Calculations on Mn migration by the interstitial mechanism in Nb (space group Im-3m) with optB86b-vdW on r2SCAN geometries (remark: the same calculation in r2SCAN missed its lab check; a lower path may be missing) yield a highest saddle-point energy relative to the substitutional solute of 2.28 eV.